crystal & space group & method & remark & formation energy from the elements [eV per atom] \\
\hline
CoSn$_2$ & I4/mcm & DFT-PBEsol & - & -0.15 \\
PtCu$_5$ & C2/m & DFT-r2SCAN & - & -0.08 \\
Cs$_2$PoCl$_2$Br$_4$ & I4/mmm & DFT-r2SCAN & - & -1.51 \\
SrNbO$_3$ & R$\bar{3}$c & BEEF-vdW & doubtful: it includes the strain energy of another functional's geometry & -2.90 \\
Hf$_4$S & P2/c & r²SCAN+rVV10 & doubtful: it includes the strain energy of another functional's geometry & -0.66 \\
AcOCl & P4/nmm & DFT-HSE06 & - & -3.35 \\
Ca4CdAg3 & Im-3m & DFT-HSE06 & - & -0.26 \\
BaRuPtO$_6$ & P312 & DFT-HSE06 & doubtful: it includes the strain energy of another functional's geometry & -1.19 \\
ordered Hf$_{0.25}$Ti$_{0.75}$Si & Pmc2$_1$ & DFT-r2SCAN & - & -0.80 \\
TaMoS$_3$Se & Pmc2$_1$ & rVV10 & - & -0.96 \\
V$_6$CrMo$_4$In & Imm2 & SevenNet-l3i5 (machine-learned potential) & - & -0.06 \\
PdSn & P63/mmc & DFT (LDA) & doubtful: it includes the strain energy of another functional's geometry & -0.54 \\